DFT (LDA) predicts that CaPdO3 (space group Cmcm) has an electron effective mass of 0.97 m_e. DFT-PBEsol predicts that indium scandium aluminum oxide (InSc$_2$AlO$_6$) (space group Cm) has an electron effective mass of 0.47 m_e. DFT (LDA) gives intermetallic CsKZnSn (space group Ama2) an electron effective mass of 0.21 m_e. WC gives K$_3$RbC$_4$O$_4$ (space group Amm2) an electron effective mass of 0.67 m_e. DFT (LDA) gives indium gallium aluminum arsenide (InGa$_3$Al$_8$As$_{12}$) (space group Cm) an electron effective mass of 0.08 m_e. DFT-PBEsol gives potassium rubidium lithium telluride (KRbLi$_2$Te$_2$) (space group P4mm) an electron effective mass of 0.24 m_e. HISS+SOC gives TaGaOCl₄ (space group C2, No. 5) an electron effective mass of 1.09 m_e. r2SCAN+D3(BJ) predicts that CoAsO$_4$ (space group C2/m) has an electron effective mass of 1.12 m_e.